First-principles data

[HSE06] tetragonal rutile SnO2, Ni_Sn defect, charge -2, spin 1, about D2h symmetry, nucleus: Sn with 6 O at 2.01 to 2.10 Å, 3.14 Å from the atom with the most spin, mean of 2 alike (remark: the isotropic part lacks core polarization): isotropic component of the tin-119 hyperfine tensor = 31.7 MHz, A_dip(¹¹⁹Sn) (A∥ = A_iso + 2A_dip) = 1.07 MHz
[ωB97M-V/C-PCM//B3LYP-D4 with no outer waters] the aqueous equilibrium [WO2(C3H2O4)(OH)(H2O)]⁻ + C3H4O4 ⇌ [WO2(C3H3O4)2(OH)]⁻ + H2O, ligand, in any protonation state: malonate (remark: not checked against measurements, and ωB97M-V/SMD's mean absolute error on binding constants is 9.3 log units): logarithmic equilibrium constant log K at 25 °C = -0.6
[binary-encounter-Bethe (BEB) theory on G0W0 levels//ωB97X-D3(BJ)] gaseous Mo(CO)4(PH3), name: tetracarbonyl(phosphine)molybdenum (remark: not checked against measurements): peak total electron-impact ionisation cross-section = 23.7 Å², peak position of the electron-impact ionization cross section = 78 eV
[r2SCAN] a-InGaZnO (In:Ga:Zn = 5:1:6), Zn atom (with a share of the trapped electrons; neighbours O at 2.05, 2.13 and 2.17 Å; nearest metal Zn at 2.60 Å; 1.56 Å from the defect) at an O vacancy (charge 0; the missing O was bonded to 4 Zn; nearest metals Zn at 1.5 Å, Zn at 1.6 Å, Zn at 1.7 Å, Zn at 2.9 Å and Zn at 3.2 Å) (remark: not checked against measurements; a learned potential made the glass; with the core hole its sign may differ): Zn 1s XPS binding energy shift (initial-state approximation) referenced to the mean of all Zn sites in the defect-free film = 0.95 eV, Zn 1s BE shift (initial state only, same atom, defective minus pristine) = 0.98 eV
[LAK on r2SCAN+rVV10 geometries] HfS2:As (space group P-3m1) with As substituting 5.56% of S, [As_S] = 1.7×10²¹ cm⁻³, bulk layered material, ordered neutral dopants, lattice constants fixed at pristine r2SCAN+rVV10 values, SOC neglected (remark: not checked against measurements; its carriers are neither clearly free nor bound; the valence band edge is ill-defined): calculated centroid of the lowest minority-spin in-gap impurity band above the VBM = 0.07 eV, calculated bottom of the lowest-lying minority-spin impurity band within the bandgap, relative to the VBM = -0.13 eV, calculated maximum energy of the lowest minority-spin defect band in the gap above the valence band edge = 0.39 eV, occupation of the lowest in-gap minority-spin impurity band = 96 %, As weight of the lowest minority-spin impurity band in the band gap = 31 %, share of the lowest minority-spin intragap impurity band carried by the host atoms adjacent to the As dopant = 21 %
[PBEsol ΔSCF on r2SCAN+rVV10 geometries] bare bixbyite Y2O3(111), surface Y atom (bonded to 5 O, and to O of the adsorbate; 0.8 Å below the adsorbate-free surface's top heavy atom; one of 2 alike) beside reacted MeOH (split into CH3O (on Y) and H (on O)), coverage 0.52 per nm² (remark: its lab check passed, but had no case like this; its calibration, in a metal, may not carry over; other products may be lower; less sure for a transition metal in a compound): binding energy Eb of the yttrium 3d5/2 level with respect to the vacuum level of the surface without adsorbates (calibrated to one measured line) = 160.96 eV
[PW6B95-D3(BJ)//ωB97X-D3(BJ)] reactant complex of the gas-phase abstraction Cu(hfac)(vtms) + OH → Cu(Si(CH2)(CH3)2(CHCH2))(hfac) + H2O, doublet; hfac: hexafluoroacetylacetonate, vtms: vinyltrimethylsilane, SiC5H12 (remark: not checked against measurements): enthalpy minus the summed enthalpies of the isolated reactants, all at 298 K = -143.0 kJ mol⁻¹
[harmonic transition-state theory on RPBE//rev-vdW-DF2] surface step W(C6H6)* + O* → W* + cyclo[CH(O)CHCHCHCHCH]* on W(110) (remark: an adsorbate's ring lies on the surface, and has nearly left its metal; the barrier may be far too high, as the path may not begin at the reactant's lowest pose; only an estimate, as no saddle converged): log10 of the site-normalized forward rate constant in s⁻¹ at unit coverages, 200 °C = -14.2, log10 of the site-normalized forward rate constant in s⁻¹ at unit coverages, 300 °C = -9.5, log10 of the site-normalized forward rate constant in s⁻¹ at unit coverages, 400 °C = -6.2